rhombohedral Ti2W3 [No. 166] was studied in EAM (force field), where its mean atomic volume equals 16.7 A^3/atom.